Computed values

1. LiMnC3N3 (R-3, no. 148): a learned potential, which relaxed it where DFT didn't MLIP equilibrium volume V0 13.27 Å³ per atom, E_form (relaxed and evaluated with an ML potential) -0.118 eV atom⁻¹, MLIP E_hull (MLIP-relaxed structure) 227 meV/atom
2. SrTi(BO3)2 (R-3c): r²SCAN shear modulus μ 46 GPa, Young's modulus 123 GPa
3. NiHfS2 (Pnma, no. 62): r²SCAN formation energy per atom -1.31 eV atom⁻¹
4. Cd3Sb5O14 (P1, no. 1): r²SCAN formation energy per atom -1.46 eV atom⁻¹
5. Cs2O (cesium oxide) (Pnma, no. 62): r²SCAN formation energy per atom -1.08 eV atom⁻¹; vs observed: Cs2O (R-3m): formation enthalpy = -82.1 kcal/mol (298 K)
6. MgZrCu2 (Fm-3m, no. 225): r²SCAN V/N 16.0 Å³ per atom
7. PaRu3B (Pm-3m, no. 221): r²SCAN formation energy per atom -0.63 eV atom⁻¹
8. KCo2F6 (F-43m, no. 216): r2SCAN+U volumetric mass density 3.66 g/cm³, decomposition energy ΔEd (compound minus competing phases) 35 meV/atom
9. LiTcAs (P4/nmm, no. 129): r²SCAN V/N 16.7 Å³ per atom
10. NdSc3(BO3)4 (R32, no. 155): PBE volumetric mass density 3.79 g/cm³, decomposition energy ΔEd (compound minus competing phases) -10 meV/atom
11. AlVO4 (P-1): r²SCAN V/N 11.8 Å³ per atom
12. Sr2CuH6 (I4/mmm, no. 139): r²SCAN V/N 11.2 Å³ per atom
13. CsCrO2 (Pna21): r2SCAN+U+rVV10 maximum magnetic moment on an individual atom 2.35 Bohr magnetons, magnetization 0.48 T, ferromagnetic stabilization energy relative to the lowest competing magnetic order 23 meV per magnetic atom
14. Li4NbSe2Cl3 (P63/mmc, no. 194): r2SCAN+rVV10 V/N 16.9 Å³ per atom
15. CuMn2F6 (P2, no. 3): r2SCAN+U volumetric mass density 4.29 g/cm³, decomposition energy ΔEd (compound minus competing phases) 29 meV/atom
16. beta-tricopper antimonide: r²SCAN magnetic moment per atom 0.00 Bohr magnetons per atom
17. K2ThCl6 (I4/m, no. 87): DD-r2SCANH with spin-orbit coupling calculated energy gap 8.48 eV
18. SrAuBi (P63mc, no. 186): PBE magnetic moment per atom 0.00 Bohr magnetons per atom
19. Sr2AuAs (Fm-3m, no. 225): QSGW with the vertex bandgap Eg (QSGW + vertex) 1.06 eV, minimum vertical gap Eg,dir at the vertex-corrected QSGW level 1.32 eV
20. PbF3 (P42/mcm, no. 132): r²SCAN formation energy per atom -2.30 eV atom⁻¹
21. Y3InB (Pm-3m, no. 221), (210) slab: r²SCAN surface energy γ 1.22 J/m²
22. KPrSiS4 (P21, no. 4): HSEsol (remark: 4f levels left out) calculated energy gap 3.52 eV
23. RbKTiSe3 (Cmcm): r2SCAN+rVV10 V/N 34.5 Å³ per atom
24. CdPtF6 (R-3, no. 148): HSE06 (remark: relaxed again to an a axis 6% longer than its try's) HSE06 bulk modulus 19 GPa, HSE06 shear modulus G 15 GPa, elastic modulus E at the HSE06 level 36 GPa